Calculations on B1 Ba2 Pd6 Zn1 [R-3m, rhombohedral] with DFT (r2SCAN) yield a resistivity times mean free path along worst axis of 26.0 ×10⁻¹⁶ Ω m².